TS1 (Ga(OH)2(H2O)-NHGa(OH)2(H2O) + H2SO4, Ga–N cleavage, GaN cluster model, aq.), 3 further explicit waters, etchant at 1 mol/L, its parts already together, a path on which the metal first binds the new group; at this point: Ga-O forms and H transfer by B3LYP-D4/C-PCM (remark: the vibrations don't confirm a saddle) => internuclear distance of the scissile Ga–N bond to the leaving group 1.963 Å, imag. freq. (abs. value) 22 cm^-1, Ga···O distance for the bond being formed 3.014 Å, ∠(forming bond, bond to LG) 68 degrees
gaseous Ga(hmds)3, hmds: bis(trimethylsilyl)amido by PBE0-D3(BJ) => coordination bond length Ga-N, central atom to ligand 1.854 Å, q(Ga) of the central atom, IAO 0.96 e, Bader partial charge on the Ga centre 1.71 e
third transition state in the aqueous cleavage of the Ga-N bond of Ga(OH)2(H2O)-NHGa(OH)2(H2O) (a cluster model of GaN) by HF2⁻ with NH4⁺, 3 further explicit waters, etchant at 1 mol/L, its parts already together, a path on which the metal first binds the new group; at this point: Ga-N breaks by B3LYP-D4/C-PCM => internuclear distance of the scissile Ga–N bond to the leaving group 3.060 Å, imag. freq. (abs. value) 120 cm^-1
gaseous Ga(NMe2)2 by PBE0-D3(BJ) => coordination bond length Ga-N, central atom to ligand 1.851 Å, q(Ga) of the central atom, IAO 0.55 e, Bader partial charge on the Ga centre 1.01 e
the first transition state in the aqueous cleavage of the Ga-N bond of [Ga(OH)3-NH2]⁻ (a cluster model of GaN in an alkali) by HF2⁻, 3 further explicit waters, etchant at 1 mol/L, a path on which the metal first binds the new group; at this point: Ga-F forms by B3LYP-D4/C-PCM (remark: continuum solvation is poor at so high a charge) => internuclear distance of the scissile Ga–N bond to the leaving group 1.993 Å, imag. freq. (abs. value) 72 cm^-1, Ga···F distance for the bond being formed 2.651 Å, ∠(forming bond, bond to LG) 78 degrees
second transition state in the aqueous cleavage of the Ga-N bond of Ga(OH)2(H2O)-NHGa(OH)2(H2O) (a cluster model of GaN) by acetic acid, 3 further explicit waters, etchant at 1 mol/L, a path on which the metal first binds the new group; at this point: Ga-N breaks by B3LYP-D4/C-PCM => internuclear distance of the scissile Ga–N bond to the leaving group 3.013 Å, imag. freq. (abs. value) 95 cm^-1
gaseous Ga(NMe2)2(OH) by PBE0-D3(BJ) => coordination bond length Ga-N, central atom to ligand 1.810 Å, coordination bond length Ga-O, central atom to ligand 1.786 Å, q(Ga) of the central atom, IAO 1.06 e, Bader partial charge on the Ga centre 1.73 e
first saddle point along the reaction coordinate for Ga–N cleavage by HF2⁻ in water (GaN modeled as a Ga(OH)2(H2O)-NHGa(OH)2(H2O) cluster), 3 further explicit waters, etchant at 1 mol/L, a path on which the metal first binds the new group; at this point: Ga-F forms by B3LYP-D4/C-PCM => internuclear distance of the scissile Ga–N bond to the leaving group 1.971 Å, imag. freq. (abs. value) 92 cm^-1, Ga···F distance for the bond being formed 2.479 Å, ∠(forming bond, bond to LG) 80 degrees
the second transition state in the aqueous cleavage of the Ga-N bond of Ga(OH)2(H2O)-NHGa(OH)2(H2O) (a cluster model of GaN) by HCl, 3 further explicit waters, etchant at 1 mol/L, its parts already together, a path on which the metal first binds the new group; at this point: Ga-N breaks by B3LYP-D4/C-PCM => internuclear distance of the scissile Ga–N bond to the leaving group 2.935 Å, imag. freq. (abs. value) 97 cm^-1
first transition state in the aqueous oxidation of the Ga-N bond of GaCl2(H2O)-NH2 (a cluster model of GaN) by H2O2, 3 further explicit waters, etchant at 1 mol/L, multistep oxidation; at this point: Ga-O forms and 3 H transfers by B3LYP-D4/C-PCM => internuclear distance of the scissile Ga–N bond to the leaving group 2.038 Å, imag. freq. (abs. value) 647 cm^-1, Ga···O distance for the bond being formed 2.041 Å, ∠(forming bond, bond to LG) 82 degrees
gaseous Ga(NEt2) by PBE0-D3(BJ) => coordination bond length Ga-N, central atom to ligand 1.894 Å, q(Ga) of the central atom, IAO 0.28 e, Bader partial charge on the Ga centre 0.57 e
gaseous Ga(NHMe)⁺, doublet, cation of: (methylamido)gallium by ωB97X-D3(BJ) => Ga–N distance 2.239 Å